Simulation summary

With rev-vdW-DF2, we obtain for the band of the rock of CH3 bonded to Si (the 2nd highest in wavenumber of 3 such; one mode per cell) at the reacting site after the step O-H* + O-SiMe2(NMe2)* → (O)2SiMe2* + HNMe2 (earlier: SiMe2(NMe2)2 binds at O-H and loses NMe2 as HNMe2) on amorphous SiO2 with 4.1 OH per nm² (1.5 nm² cell) (remark: not checked against measurements; one small patch, and a learned potential made the glass; the product may have lower forms) an infrared band strength per cell for out-of-plane polarisation of 0.2 km/mol.
Calculations on the band of the bend of SiH bonded to three Si (4 modes per cell) at the reacting site before the step SiH3* → SiH* + H2(g) (at two bonded surface atoms (Si-SiH3 and Si-H)) on otherwise H-covered Si(110) (1.3 nm² cell) with r2SCAN+rVV10 (remark: not checked against measurements) yield an infrared band strength per cell for out-of-plane polarisation of 2.2 km/mol.
Calculations on the band of the symmetric C-H stretch of CH3 bonded to Al (one mode per cell) at the reacting site before the step O-AlMe(OiPr)* + H2O → O-Al(OH)(OiPr)* + CH4 (earlier: AlMe2(OiPr) monomer binds at O-H and loses Me as CH4) on amorphous InGaZnO4 with 6.9 OH per nm² (1.2 nm² cell) with rev-vdW-DF2 (remark: not checked against measurements; one small patch, and a learned potential made the glass) yield an infrared band strength per cell for out-of-plane polarisation of 8.4 km/mol.
Calculations on the band of the antisymmetric N-C stretch of CH3 bonded to N (one mode per cell) at the reacting site after the step N-H* + SiMe2(NMe2)2 → N-SiMe2(NMe2)* + HNMe2 on β-Si₃N₄(0001) with 6.0 NH₂/nm² and 6.0 NH/nm² (supercell cross-section 1.5 nm²) with rev-vdW-DF2 (remark: not checked against measurements; the product may have lower forms) yield an infrared band strength per cell for out-of-plane polarisation of 3.6 km/mol.
With DFT (PBEsol), we obtain for the band of the antisymmetric deformation of CH3 bonded to N (12 modes per cell) at the reacting site after the step O-H* + Hf(NMe2)4 → O-Hf(NMe2)3* + HNMe2 on saturated AlN(10-10) with one Al–OH bond per topmost Al and one N–H bond per topmost N (supercell cross-section 0.9 nm²) (remark: not checked against measurements; the product may have lower forms; rough, from few k-points) an in-plane infrared intensity Ix + Iy per cell of 76 km/mol.
With r2SCAN+rVV10, we obtain for the band of the W-Cl stretch of Cl bonded to Ru and W (one mode per cell) at the reacting site after the step WCl4* → WCl3* + Cl* (earlier: WCl5 dissociates at its bond to Cl) on bare (0001)-oriented Ru (supercell cross-section 1.0 nm²) (remark: not checked against measurements; the product may have lower forms) an infrared band strength per cell for out-of-plane polarisation of 1.8 km/mol.
Calculations on the band of the Mo-O stretch of OH bonded to three Mo (one mode per cell) at the reacting site after the step H2O → OH* + H* (H2O dissociates at a bond to H) on Mo(110) with a (2×1) half-layer of O in threefold hollows (supercell cross-section 1.1 nm²) with rev-vdW-DF2 (remark: not checked against measurements; the product may have lower forms) yield an infrared band strength per cell for out-of-plane polarisation of 1.2 km/mol.
Calculations on the band of the bend of OH bonded to two Hf (the 3rd highest in wavenumber of 3 such; 2 modes per cell) at the reacting site after the step N-H* + MoO2Cl2 → N-MoO2Cl* + HCl on aminated monoclinic HfO₂(001) with 3.8 bridging NH₂ and 3.8 bridging OH per square nanometre (supercell cross-section 1.1 nm²) with DFT (PBEsol) (remark: not checked against measurements; the product may have lower forms) yield an infrared band strength per cell for out-of-plane polarisation of 18 km/mol.